hybrid DFT (HSE06) predicts that Ge_Si–Si_i in c-elemental silicon (charge -1, spin 1/2, about Cs symmetry, nucleus: Si with 4 Si at 2.35 to 2.37 Å, 5.24 Å from the atom with the most spin, mean of 2 alike) (remark: probably depends on the cell's size; sensitive to the k-mesh; rough, as it's sensitive to the k-mesh; the isotropic part lacks core polarization) has a smallest-magnitude principal value of the ²⁹Si hyperfine tensor of -4.50 MHz, a ²⁹Si A-tensor principal component of second-largest magnitude of -4.91 MHz and a ²⁹Si HF tensor principal value A_ii (largest in magnitude) of -9.55 MHz. hybrid DFT (HSE06) predicts that Ge_Si–H_i in 4H-carborundum (4H polytype, charge 0, spin 1/2, on the quasi-cubic site of Si, about Cs symmetry, nucleus: Si with 4 C at 1.88 to 1.89 Å, 3.95 Å from the atom with the most spin) (remark: this charge is never the stable one; the isotropic part lacks core polarization) has a smallest-magnitude principal value of the ²⁹Si hyperfine tensor of -21.6 MHz, a ²⁹Si A-tensor principal component of second-largest magnitude of -21.8 MHz and a ²⁹Si HF tensor principal value A_ii (largest in magnitude) of -32.9 MHz. hybrid DFT (HSE06) predicts that N_i in β-trisilicon tetranitride (charge 0, spin 1/2, about Cs symmetry, nucleus: Si with 4 N at 1.68 to 1.71 Å, 1.68 Å from the atom with the most spin) (remark: the isotropic part lacks core polarization) has a smallest-magnitude principal value of the ²⁹Si hyperfine tensor of 15.4 MHz, a ²⁹Si A-tensor principal component of second-largest magnitude of 17.7 MHz and a ²⁹Si HF tensor principal value A_ii (largest in magnitude) of 19.8 MHz.